DFT results

Formula; Space group; System; Theory; Remark; Result
AlAgGeS4; I-4; -; HSE06; -; CBM effective mass 0.30 m_0
Ta-Co compound TaCo; Pm-3m; on the lattice of VCo; rev-vdW-DF2+SOC; -; net magnetic moment μ 0.00 μB/atom
GePb3C3Sn; Amm2; -; HSE06; -; calculated band gap Eg 0.00 eV
ordered AlP0.25Sb0.75; P3m1; -; PBEsol; without LO-TO splitting; maximum zone-center phonon frequency (no LO-TO splitting) 412 cm^-1